{"compound": "(11-20)-oriented SeTeZn2 surface", "space_group": "P3m1", "system": "film 6.2 angstroms in thickness", "method": "DFT (LDA)", "remark": "doubtful: it includes the strain energy of another functional's geometry", "γ_surf [J/m^2]": 0.48}
{"compound": "(001)-oriented rock-salt lead(II) selenide surface", "space_group": "Fm-3m", "system": "film 9.3 angstroms in thickness", "method": "SCAN", "remark": "doubtful: it includes the strain energy of another functional's geometry", "γ_surf [J/m^2]": 0.28}
{"compound": "(11-20)-oriented InN4Sc3 surface", "space_group": "R-3m", "system": "film 8.0 angstroms in thickness", "method": "DFT-PBEsol", "γ_surf [J/m^2]": 2.58}
{"compound": "Fe2SeTe", "space_group": "Pmmn", "system": "(100) surface, 7.8 Å film", "method": "DFT (LDA)", "remark": "doubtful: it includes the strain energy of another functional's geometry", "γ_surf [J/m^2]": 0.75}
{"compound": "(11-20)-oriented GaInPSb surface", "space_group": "P3m1", "system": "film 8.4 angstroms in thickness", "method": "DFT (LDA)", "remark": "doubtful: it includes the strain energy of another functional's geometry", "γ_surf [J/m^2]": 0.60}
{"compound": "(11-20)-oriented MgS2Se2Zn3 surface", "space_group": "P3m1", "system": "film 4.0 angstroms in thickness", "method": "PET-OMat-S (machine-learned potential)", "γ_surf [J/m^2]": 0.26}
{"compound": "(100)-oriented CuO3PbSr surface", "space_group": "Imm2", "system": "film 7.0 angstroms in thickness", "method": "DFT-PBEsol", "γ_surf [J/m^2]": 0.61}
{"compound": "ZrN", "space_group": "P63/mmc", "system": "(10-10) surface, 11.0 Å film", "method": "DFT-PBE", "remark": "doubtful: it includes the strain energy of another functional's geometry", "γ_surf [J/m^2]": 1.52}
{"compound": "InGaAs2", "space_group": "P3m1", "system": "(11-20) surface, 4.2 Å film", "method": "PBE+D3(BJ)", "remark": "doubtful: it includes the strain energy of another functional's geometry", "γ_surf [J/m^2]": 0.53}
{"compound": "GeC5Si2", "space_group": "Cm", "system": "(010) surface, 6.0 Å film", "method": "DFT (r2SCAN)", "γ_surf [J/m^2]": 2.29}
{"compound": "(11-20)-oriented H-phase AlCTi2 surface", "system": "film 7.6 angstroms in thickness", "method": "optB88-vdW", "remark": "doubtful: it includes the strain energy of another functional's geometry", "γ_surf [J/m^2]": 2.71}
{"compound": "(001)-oriented B20 nickel monosilicide surface", "space_group": "P213", "system": "film 9.0 angstroms in thickness", "method": "DFT-PBEsol", "remark": "doubtful: it includes the strain energy of another functional's geometry", "γ_surf [J/m^2]": 1.16}